Simulation summary

We ran r²SCAN on Ag2CdGeSSe3 (space group Amm2) and found that its CBM effective mass is 0.08 mₑ.
When PdSnS2Te (space group C2/m) is calculated with OFR2, the CBM effective mass is 0.31 mₑ.
We ran TPSS on CsCl-type cesium bromide (space group Pm-3m) (-2.4% biaxial strain in the (110) plane) and found that its CBM effective mass is 0.32 mₑ.
We ran r²SCAN on Au4InGaAl2S8 (space group Amm2) and found that its CBM effective mass is 0.22 mₑ.
We ran r²SCAN on CaPb2Te3 (space group Immm) (+0.5% uniaxial strain along [010]) and found that its CBM effective mass is 0.17 mₑ.
When NaCaHfNbO6 (space group F-43m) is calculated with GGA-PBEsol, the CBM effective mass is 0.48 mₑ.
We ran r2SCAN+D3(BJ) on IBr3 (space group P-1) (on the lattice of ICl3) (remark: doubtful) and found that its CBM effective mass is 0.27 mₑ.
When chlorine (Cl) (space group Pbca) (at 4 GPa) is calculated with DFT-LDA, the CBM effective mass is 0.71 mₑ.
We ran GGA-PBEsol on CsLi2Br3 (space group P-4m2) and found that its CBM effective mass is 0.35 mₑ.
When Cs2LiLuI6 (space group Fm-3m) is calculated with GGA-PBEsol, the CBM effective mass is 0.74 mₑ.
We ran TPSS on PbCd4S5 (space group R3m) and found that its CBM effective mass is 0.25 mₑ.
We ran DFT-LDA on BaSbAsO6 (space group P312) and found that its CBM effective mass is 0.43 mₑ.